Computed values

## amorphous form of In2O3, In atom (bonded to 4 O; 3.78 Å from the defect) at interstitial H (charge -1; as H on metal; nearest metals In at 1.7 Å, In at 3.1 Å, In at 3.1 Å, In at 3.2 Å and In at 3.5 Å)
LAK on r²SCAN geometries results
remark: such values missed their lab check, which had only other elements; a learned potential made the glass; usually not the lowest form at this charge; includes a lasting rearrangement of the glass
C_Q(¹¹⁵In): 274 MHz